First-principles data

Formula	Symmetry	System	Functional	E_vac − E_F [eV]
Zr3WOs3	R-3	(3-2-12) surface plane	DFT (r2SCAN)	4.4
Sc4Ir5Ga	P4/mmm	(001) surface plane	DFT (r2SCAN)	4.7
HfRe	Fd-3m	(111) surface plane	DFT-PBEsol	3.2
Ti5Ga2	Imma	(001) surface	DFT-PBEsol	3.8
Rh2FeGa	Fm-3m	(111) surface plane	DFT (r2SCAN)	4.0
FeIr2Be	Fm-3m	(311) surface	DFT (r2SCAN)	4.5
ScNi4Si	Cmmm	(041) surface, no spin	DFT (r2SCAN)	4.3
K2Ag	P63/mmc	(10-13) surface	r2SCAN+rVV10	2.4
α-MnAs	P6_3/mmc	(20-21) surface plane	DFT (r2SCAN)	4.7
LaRh2Si2	I4/mmm	(001) surface, another cut	DFT (r2SCAN)	2.3
TiSbTe	P4/nmm	(111) surface plane	DFT (r2SCAN)	4.2
Pd6Au3H	Pmmn	(201) surface plane	DFT (r2SCAN)	5.1
Hf3CoSi3	C2/m	(100) surface plane	DFT (r2SCAN)	3.8
Nb4FeGa	P4/mcc	(110) surface	DFT (r2SCAN)	3.2
Sc3Ti2Ge3	P6_3/mcm	(11-22) surface plane	DFT (r2SCAN)	3.8
YCo5	P6/mmm	(30-31) surface	DFT (r2SCAN)	3.8